Simulation summary

When P on Si's site with added H near the interface of SiO2 on Si0.75Ge0.25(001) strained to Si (3.5 Å from interface 1 on the Si0.75Ge0.25 side) is calculated with HSE06 (remark: one site in one model; not checked against measurements), the dissociation energy for release of a free H atom, defect charge q = +1 in both initial and final states is 0.83 eV.

We ran r2SCAN on an N dangling bond (backed by two Si) with added H near the interface of Si3N4 on the polar faces of GaN (5.3 Å into the amorphous Si3N4 from interface 1, the Ga face, (0001), of GaN against Si3N4) (remark: one site in one model; a lower structure may be missing; a form with H as a separate proton is probably lower; not checked against measurements) and found that its dissociation energy for release of a free H atom, defect charge q = 0 in both initial and final states is 4.36 eV and its binding energy with respect to free atomic hydrogen (positive if favorable) for a Fermi level at the GaN valence band edge is 3.36 eV.